Calculated properties

We ran PBEsol on the BaSn2O3(1 0 0) surface (Imma) (9.2 Å slab) and found that its E_surf is 0.7 J m⁻².
We ran r2SCAN on a neutral Fe-on-Pt antisite (FePt) in Fe3PtPd2 (Pmmm) (36-atom host supercell) and found that its density of states within about 0.4 eV of the Fermi energy is 0.676 states/eV per atom, its near-EF spin polarization is -62.86 %, its total magnetic moment per cell is 65.69 μB and its maximum site-projected spin moment is 3.312 μB.
When VSnS3Se (Ima2) is calculated with r2SCAN, the cell volume per atom is 22 A^3/atom.
We ran rev-vdW-DF2 on Li substituting for Zn in W2Ir3Zn (P4/mmm) (1 in 4) and found that its density of states within about 0.4 eV of the Fermi energy is 0.523 states/eV per atom.